DFT results

ordered W₀.₇₅Mo₀.₂₅N [Pmn2₁, #31] was studied in HSE06, where its density of states within about 0.4 eV of the Fermi level equals 0.443 states/eV per atom.
Within HSE12s, a cadmium substitutional on gallium in Sc₃Zn₇Ga₂ [C2/m, #12] (1 in 6) is found to have a density of states within about 0.4 eV of the Fermi level of 0.495 states/eV per atom.
Within HSE06, Pd substituting for Pt in Pt2Al [Fm-3m] (1 in 16) is found to have a density of states within about 0.4 eV of the Fermi level of 0.225 states/eV per atom.
Cu substituting for Ni (4-fold site) in Sr2PtNi3Ge4 [C222] (1 in 9) was studied in HSE06, where its density of states within about 0.4 eV of the Fermi level equals 0.389 states/eV per atom.
P substituting for Se in Cu3AsSe4 [P-43m] (1 in 16) was studied in r²SCAN+D3(BJ)-ATM, where its density of states within about 0.4 eV of the Fermi level equals 0.449 states/eV per atom.
A titanium substitutional on hafnium in HfNiCuIn [F4̄3m, #216] (1 in 8) was studied in r2SCAN, where its density of states within about 0.4 eV of the Fermi level equals 0.414 states/eV per atom.
A germanium substitutional on gallium in ScZn₂Ga [P4/mmm, #123] (12.5% Ge) was studied in HSE12s, where its density of states within about 0.4 eV of the Fermi level equals 0.415 states/eV per atom.
Within PBEsol, ordered Ba₀.₈Sr₀.₂Au [P4/mmm, #123] is found to have a density of states within about 0.4 eV of the Fermi level of 0.690 states/eV per atom.
V₂CuAu₃ [Pm, #6] was studied in r2SCAN, where its density of states within about 0.4 eV of the Fermi level equals 0.690 states/eV per atom, its spin polarisation near the Fermi level equals 51.94 % and its largest spin moment on one atom equals 1.910 μB.
Within r²SCAN+SOC, a tantalum substitutional on molybdenum (site 1 of 3) in W₂Mo₅C₇ [P6̄m2, #187] (20% Ta) is found to have a density of states within about 0.4 eV of the Fermi level of 0.263 states/eV per atom.
Within r2SCAN, Y₃WO₇ [C222₁, #20] is found to have a density of states within about 0.4 eV of the Fermi level of 0.230 states/eV per atom.
Within PBEsol, a magnesium substitutional on indium in Ti₅In₃ [P6₃/mcm, #193] (1 in 12) is found to have a density of states within about 0.4 eV of the Fermi level of 1.261 states/eV per atom.